HSE06+D3(BJ) run on Mg2AsI (#160) finished: theoretical direct band gap = 1.520 eV
HSE06 hybrid DFT run on SnSSe (#156) finished: theoretical direct band gap = 1.408 eV
r2SCAN meta-GGA run on ScGaIn2N4 (#111) finished: theoretical direct band gap = 1.727 eV
revPBE run on MgSc2GeO6 (#123) finished: theoretical direct band gap = 1.930 eV
DFT-LDA run on SnC (#186), initially P63mc finished: theoretical direct band gap = 0.856 eV
PBE0 run on ordered Al0.75In0.25N (#215), with the lattice vectors of InGa3N4 finished: theoretical direct band gap = 3.803 eV
HSE06@PBE run on B1 NaCl, uniaxial strain ∥ [111]: +3% finished: theoretical direct band gap = 6.379 eV; vs observed: unstrained NaCl (Fm-3m): band gap = 8.9 eV
GLLB-SC run on Zr2N2O (#139), at 1.5 gigapascals finished: theoretical direct band gap = 3.720 eV